Calculated properties

Q: What does transition-state theory on optB88-vdW//r2SCAN+rVV10 give for the reaction CHO2* + H2O → HCOOH + OH* at a full inhibitor layer of HCOOH (bound by HCOOH + OH* → CHO2* + H2O; 6.7 per nm²) on a-HfO2 slab with 6.7 surface OH per nm² (in-plane cell area 1.19 nm², pressure of the gas 10 Pa) (remark: r2SCAN+rVV10 missed its lab check on layers' densities and losses; a higher saddle may lie on the way; an unconfirmed saddle; one patch of a glass that a learned potential made; the loss may only thin the layer; with estimated vibrations)?
A: The log10 of the site-normalized net reaction rate in s⁻¹ at 150 °C, with competing channels neglected is -4.9, the log10 of the site-normalized net reaction rate in s⁻¹ at 250 °C, with competing channels neglected is -3.4, the log10 of the site-normalized net reaction rate in s⁻¹ at 350 °C, with competing channels neglected is -2.3 and the log10 of the site-normalized net reaction rate in s⁻¹ at 450 °C, with competing channels neglected is -1.5.

Q: What does transition-state theory on r2SCAN+rVV10 give for the reaction [C4H9S]* + Hf(MeCp)2Me(OMe) → Me* + [C4H9S]Hf(MeCp)2(OMe) (Hf(MeCp)2Me(OMe) = methoxo(methyl)bis(methylcyclopentadienyl)hafnium) at a full inhibitor layer of butanethiol (bound by BuSH → C4H9S* + ½ H2; 6.1 per nm²) on bare W(110) surface (in-plane cell area 1.48 nm², pressure of the gas 10 Pa) (remark: not checked against measurements; an inhibitor lifts off the surface, over an unknown barrier; from a constrained structure, not a true saddle; the final products' energy is unknown; with estimated vibrations)?
A: The log10 of the site-normalized net reaction rate in s⁻¹ at 150 °C, with competing channels neglected is -101.4, the log10 of the site-normalized net reaction rate in s⁻¹ at 250 °C, with competing channels neglected is -83.0 and the log10 of the site-normalized net reaction rate in s⁻¹ at 350 °C, with competing channels neglected is -70.5.

Task: estimate the transition-state theory on HSE06-D3(BJ)//r2SCAN+rVV10 result for the reaction O-H* + TiBr4 → O-TiBr3* + HBr at a full inhibitor layer of (dimethylamino)trimethylsilane (bound by SiMe3(NMe2) + H* → SiC3H9* + C2H7N; 2.8 per nm²) on amorphous SiO2 with 4.1 OH per nm² (1.45 nm² cell, gas at 10 Pa) (remark: not checked against measurements; one patch of a glass that a learned potential made; the slab has a lower form; with estimated vibrations).
Answer: log10 of the site-normalized net reaction rate in s⁻¹ at 250 °C, with competing channels neglected -15.6, log10 of the site-normalized net reaction rate in s⁻¹ at 400 °C, with competing channels neglected -12.4 and log10 of the site-normalized net reaction rate in s⁻¹ at 550 °C, with competing channels neglected -10.3

Q: What does transition-state theory on rev-vdW-DF2//r2SCAN+rVV10 give for the reaction RuCpEt(CO)2 → Ru(C5H5)Et(CO)* + CO* (RuCpEt(CO)2 = dicarbonyl(cyclopentadienyl)(ethyl)ruthenium) at a full inhibitor layer of butanethiol (bound by BuSH → C4H9S* + ½ H2; 6.1 per nm²), less one molecule per cell, on bare Cu(111) surface (in-plane cell area 1.48 nm², pressure of the gas 10 Pa) (remark: not checked against measurements; the product can fall back, so it assumes a further step that takes 1 s; with estimated vibrations)?
A: The log10 of the site-normalized net reaction rate in s⁻¹ at 150 °C, with competing channels neglected is -43.9, the log10 of the site-normalized net reaction rate in s⁻¹ at 250 °C, with competing channels neglected is -38.2 and the log10 of the site-normalized net reaction rate in s⁻¹ at 350 °C, with competing channels neglected is -34.3.

Task: estimate the transition-state theory on ωB97M-V//r2SCAN+rVV10 result for the reaction O-H* + SiPh(OMe)3 → O-SiPh(OMe)2* + MeOH (SiPh(OMe)3 = trimethoxy(phenyl)silane) on amorphous Al2O3 with 7.2 OH per nm² (2.22 nm² cell, gas at 10 Pa) (remark: r2SCAN+rVV10 missed its lab check on sticking probabilities; a higher saddle may lie on the way; an unconfirmed saddle; from a constrained structure, not a true saddle; one patch of a glass that a learned potential made; the saddle may be that of another motion; the slab has a lower form).
Answer: log10 of the site-normalized net reaction rate in s⁻¹ at 150 °C, with competing channels neglected -1.9, log10 of the site-normalized net reaction rate in s⁻¹ at 250 °C, with competing channels neglected 0.0, log10 of the site-normalized net reaction rate in s⁻¹ at 350 °C, with competing channels neglected -0.8 and log10 of the site-normalized net reaction rate in s⁻¹ at 450 °C, with competing channels neglected -1.3

Task: estimate the transition-state theory on HSE06-D3(BJ)//r2SCAN+rVV10 result for the reaction [C2H3O2]* + MoCl5 → Cl* + [C2H3O2]MoCl4 at a full inhibitor layer of acetic acid (bound by AcOH + OH* → C2H3O2* + H2O; 3.4 per nm²), less one molecule per cell, on amorphous WO3 with an OH density of 4.1 nm⁻², as a model of native W oxide (in-plane cell area 1.46 nm², pressure of the gas 10 Pa) (remark: not checked against measurements; from a constrained structure, not a true saddle; one patch of a glass that a learned potential made; with estimated vibrations).
Answer: log10 of the site-normalized net reaction rate in s⁻¹ at 250 °C, with competing channels neglected -3.5, log10 of the site-normalized net reaction rate in s⁻¹ at 400 °C, with competing channels neglected -2.9 and log10 of the site-normalized net reaction rate in s⁻¹ at 550 °C, with competing channels neglected -2.4

Q: What does transition-state theory on r2SCAN+rVV10 give for the reaction Cl* + Si3H8 → H* + SiH(SiH3)2Cl on (2×1)-reconstructed Si0.5Ge0.5(100) with each dimer atom capped by one Cl (in-plane cell area 1.22 nm², pressure of the gas 10 Pa) (remark: this method missed its lab check on sticking probabilities; one random arrangement of the alloy)?
A: The log10 of the site-normalized net reaction rate in s⁻¹ at 150 °C, with competing channels neglected is -15.2, the log10 of the site-normalized net reaction rate in s⁻¹ at 250 °C, with competing channels neglected is -12.5, the log10 of the site-normalized net reaction rate in s⁻¹ at 350 °C, with competing channels neglected is -10.7 and the log10 of the site-normalized net reaction rate in s⁻¹ at 450 °C, with competing channels neglected is -9.3.

Task: estimate the transition-state theory on optB88-vdW//r2SCAN+rVV10 result for the reaction CCTBA → Co2(CO)6* + C6H10* (CCTBA = dicobalt hexacarbonyl tert-butylacetylene) at a full inhibitor layer of butanethiol (bound by BuSH → C4H9S* + ½ H2; 5.6 per nm²), less one molecule per cell, on clean TiN (100) facet (in-plane cell area 1.78 nm², pressure of the gas 10 Pa) (remark: not checked against measurements; a surface atom is drawn up, over an unknown barrier; from a constrained structure, not a true saddle; its electronic state is in doubt; the final products' energy is unknown; the inhibitors move aside, over an unknown barrier; the reference layer relaxed to a lower form; with estimated vibrations).
Answer: log10 of the site-normalized net reaction rate in s⁻¹ at 150 °C, with competing channels neglected -73.3, log10 of the site-normalized net reaction rate in s⁻¹ at 250 °C, with competing channels neglected -59.7 and log10 of the site-normalized net reaction rate in s⁻¹ at 350 °C, with competing channels neglected -50.5

Q: What does transition-state theory on optB88-vdW//r2SCAN+rVV10 give for the reaction Hf(NMe2)4 → C8H23HfN4* + H* (by C-H scission; Hf(NMe2)4 = tetrakis(dimethylamido)hafnium) at a full inhibitor layer of 1,2-ethanedithiol (bound by ethanedithiol → C2H5S2* + ½ H2; 3.2 per nm²), less one molecule per cell, on bare Ru(0001) surface (in-plane cell area 1.57 nm², pressure of the gas 10 Pa) (remark: not checked against measurements; assumes that the H is carried off; with estimated vibrations)?
A: The log10 of the site-normalized net reaction rate in s⁻¹ at 150 °C, with competing channels neglected is -1.7, the log10 of the site-normalized net reaction rate in s⁻¹ at 250 °C, with competing channels neglected is -2.6 and the log10 of the site-normalized net reaction rate in s⁻¹ at 350 °C, with competing channels neglected is -3.2.

Task: estimate the transition-state theory on rev-vdW-DF2//r2SCAN+rVV10 result for the reaction HfCl4 → HfCl3* + Cl* at a full inhibitor layer of butanethiol (bound by BuSH → C4H9S* + ½ H2; 5.0 per nm²), less one molecule per cell, on Mo(110), with half a layer of O in threefold hollows (2×1) (1.82 nm² cell, gas at 10 Pa) (remark: not checked against measurements; from a constrained structure, not a true saddle; the inhibitors move aside, over an unknown barrier; the product can fall back, so it assumes a further step that takes 1 s; the reference layer relaxed to a lower form; the top may be a constrained point on the way into the layer; with estimated vibrations).
Answer: log10 of the site-normalized net reaction rate in s⁻¹ at 150 °C, with competing channels neglected -6.8, log10 of the site-normalized net reaction rate in s⁻¹ at 250 °C, with competing channels neglected -8.1 and log10 of the site-normalized net reaction rate in s⁻¹ at 350 °C, with competing channels neglected -8.9

Q: What does transition-state theory on optB88-vdW//r2SCAN+rVV10 give for the reaction Mo(CO)6 → Mo(CO)5* + CO on Si(100)-(2×1), with one NH2 and one H on each dimer, and every NH2 on the same side of the row (1.18 nm² cell, gas at 10 Pa) (remark: r2SCAN+rVV10 missed its lab check on sticking probabilities)?
A: The log10 of the site-normalized net reaction rate in s⁻¹ at 150 °C, with competing channels neglected is -9.3, the log10 of the site-normalized net reaction rate in s⁻¹ at 250 °C, with competing channels neglected is -7.6, the log10 of the site-normalized net reaction rate in s⁻¹ at 350 °C, with competing channels neglected is -6.4 and the log10 of the site-normalized net reaction rate in s⁻¹ at 450 °C, with competing channels neglected is -5.5.

Q: What does transition-state theory on ωB97M-V//r2SCAN+rVV10 give for the reaction Ru(acac)(CO)2* + H2 → RuH(CO)2* + Hacac on amorphous Si3N4 with 4.3 NH2 and 4.3 NH per nm², carrying the product of N-H* + Ru(acac)2(CO)2 → N-Ru(acac)(CO)2* + Hacac (in-plane cell area 2.33 nm², pressure of the gas 10 Pa) (remark: not checked against measurements; its edge-sharing tetrahedra may be unusually reactive; one patch of a glass that a learned potential made; the precursor's own reaction is doubtful; the slab has a lower form)?
A: The log10 of the site-normalized net reaction rate in s⁻¹ at 150 °C, with competing channels neglected is -5.8, the log10 of the site-normalized net reaction rate in s⁻¹ at 250 °C, with competing channels neglected is -4.3, the log10 of the site-normalized net reaction rate in s⁻¹ at 350 °C, with competing channels neglected is -3.2 and the log10 of the site-normalized net reaction rate in s⁻¹ at 450 °C, with competing channels neglected is -2.5.

Task: estimate the transition-state theory on HSE06-D3(BJ)//r2SCAN+rVV10 result for the reaction [C6H6N]* + MoCl5 → Cl* + [C6H6N]MoCl4 at a full inhibitor layer of aniline (bound by aniline + OH* → C6H6N* + H2O; 4.9 per nm²), less one molecule per cell, on hydroxylated wurtzite ZnO(0001), with 5.6 bridging OH per nm² (1.44 nm² cell, gas at 10 Pa) (remark: not checked against measurements; from a constrained structure, not a true saddle; in the adsorbed product the ligand only bridges to the surface; its electronic state is in doubt; other bonds change too; the adsorbed precursor is ionized, so this holds only at about one per cell; the polar slab has an unscreened field; the reference layer relaxed to a lower form; with estimated vibrations).
Answer: log10 of the site-normalized net reaction rate in s⁻¹ at 250 °C, with competing channels neglected -2.2, log10 of the site-normalized net reaction rate in s⁻¹ at 400 °C, with competing channels neglected -1.9 and log10 of the site-normalized net reaction rate in s⁻¹ at 550 °C, with competing channels neglected -1.6